compound & space group & method & largest on-site spin moment [Bohr magnetons] \\
\hline
Mn$_{2}$GeBr$_{6}$ & C2/m & HLE16 & 4.638 \\